First-principles data

We ran PW91 on the lithium aluminate (001) surface (P41212) (4.7 Å film) and found that its calculated minimum direct band gap is 3.574 eV.